Simulation summary

- orthorhombic TaW3 (010) surface [Cmmm], 4.5 Å thick film: rev-vdW-DF2 density of states N(E) averaged over approximately EF ± 0.2 eV 1.174 states/eV per atom
- tetragonal Pb2ZrTiO6 [I4mm], N_O (site 1 of 3), 8.33% N substitution: DFT (PBEsol) computed width of the largest electronic gap close to EF 1.669 eV, computed energy separation between the highest filled and lowest empty states 0.000 eV
- WMoC2 [P-3m1], (10-10) surface, 5.1 Å film: DFT (PBE) surface energy 2.4 J/m²
- orthorhombic ordered W0.5Mo0.5Se2 [Pmma], two-dimensional structure, number of layers: 1: PET-OMat-S+D3(BJ) (machine-learned potential) energy of cleavage 0.6 J/m²
- Mo3CrN4 [P-6m2], neutral Cr-on-Mo antisite (site 2 of 2), 32-atom cell, from the pure elements: DFT (PBE) (remark: doubtful) E_f 0.0 eV
- WMoSSe3 [Cm], sheet, 1 layer: hybrid DFT (HSE06) computed E_gap 2.1 eV
- GeSi2C2Sn [P3m1], (11-20) surface, 7.1 Å film: DFT (PBE) conduction band minimum below the vacuum level 4.2 eV
- tetragonal LaNiSi (110) surface [I41md], 7.3 Å thick film: DFT (PBEsol) (remark: doubtful: it includes the strain energy of another functional's geometry) surface energy 1.3 J/m²
- SnBiSbTe4, Al substituting for Sn in a sheet, 1 in 4: revPBE (remark: doubtful: the moment doesn't fit the electron count, so bands are partly filled on this k-mesh) total spin moment per cell 0.656 Bohr magnetons, largest atomic spin magnetic moment 0.180 Bohr magnetons
- InGaSe2 [P4/mmm]: DFT (PBE) density of states N(E) averaged over approximately EF ± 0.2 eV 0.413 states/eV per atom, average band velocity magnitude at EF 7.698 10⁵ m/s
- orthorhombic Ru2Rh [Cmcm]: PET-OMat-S (machine-learned potential) enthalpy of formation 0.0 eV atom⁻¹
- trigonal ordered GaTe0.5Se0.5 [P-3m1], two-dimensional structure, number of layers: 1: PBE+D3(BJ) (remark: doubtful) valence band maximum below the vacuum level 5.4 eV
- sinoite (Si2N2O), Se_N, substitution level 1/12: DFT (PBE) total spin moment per cell 1 Bohr magnetons, largest atomic spin magnetic moment 0.230 Bohr magnetons
- Cd2ZnS2Se [P3m1], (11-20) surface, 4.1 Å film: PBE0@PBE valence band maximum below the vacuum level 7.0 eV
- MgTe, thin (10-10)-oriented layer, ~7 Å thick, outermost Te replaced by Se: hybrid DFT (HSE06) conduction band minimum below the vacuum level 3.8 eV
- orthorhombic Ti4VCN4 (001) surface [Immm], 14.9 Å thick film: DFT (PBEsol) ⟨dNN⟩ 2.054 Å, z_max − z_min of the slab's atomic positions 13.31 Å, shortest interatomic distance 1.952 Å